First-principles data

Formula	Space group	Case	Method	Remark	Result
[Ga(H2O)6]^3+ + C3H3N2^- <=> [Ga(C3H4N2)(OH)(H2O)4]^2+ + H2O (aqueous)	-	ligand, in any protonation state: pyrazole	r2SCAN-D4/SMD//B3LYP-D4 with no outer waters	the same calculation in ωB97M-V/SMD missed its lab check; the method's mean absolute error on like measurements is 8.8 log units	log stability constant (log₁₀ K) at 25 °C 26.5
ZrN	Fm-3m	C trapped at a vacancy of N, C next to 6 Zr	RPBE on rescaled r2SCAN geometries	not checked against measurements	vacancy trapping energy of interstitial carbon neglecting zero-point energy (positive when trapping is favorable) 5.55 eV; energy released when the vacancy captures an interstitial C atom (positive if exothermic, with r²SCAN zero-point correction) 5.55 eV